## InKP2S6 (Imm2, orthorhombic)
SevenNet-l3i5 (machine-learned potential) results
highest Γ-point phonon frequency of the simulation cell: 599.0 cm⁻¹
InPS3–KPS3 mixing energy (Immm endmembers as reference): -3.584 meV atom⁻¹